{"formula": "(112̄0) O1 Rb2 surface", "sg": "R3̄m, rhombohedral", "case": "10.7 Å thick", "xc": "GGA-PBE", "surface energy per unit area [J/m2]": 0.24}